Simulation summary

Q: What does rev-vdW-DF2 give for (CH3)2NNH2* → CH3N(CH2)NH2* + H* on Ru(0001) precovered with 1.3 cod nm⁻² (1.59 nm² cell, cod: 1,5-cyclooctadiene) (remark: this method missed its lab check on clean surfaces' barriers; the clean surface's cell may differ in width)?
A: The transition-state destabilisation relative to the clean surface, both energies referenced to the gas (positive = less stable) is 0.46 eV.